Computed values

- slab of Si(100)-(2×1) with each dimer atom capped by one H and 1.7 caps per nm² subsequently exchanged for I, recoil ejection of I from the surface, outermost I atom with 1 I-Si bond to the surface, 4.348 eV recoil along the outward surface normal, 1.18 nm² cell, 0 K, single trajectory: r²SCAN molecular dynamics magnetic moment within the I's atomic spheres (at 20.59 fs) 0.00 μB, magnetic moment within the I's atomic spheres (at 42.59 fs) 0.00 μB, magnetic moment within the I's atomic spheres (at 71.19 fs) 0.00 μB, magnetic moment within the I's atomic spheres (at 104.19 fs) 0.00 μB, magnetic moment within the I's atomic spheres (at 150.39 fs) 0.39 μB